Computed values

ordered BaAl1.5In0.5O4 (space group P3) | TASK | mean electron mass 0.62 m_e
Cs2RbWF6 (space group Fm-3m) | r2SCAN-L | energy of formation -2.5 eV/atom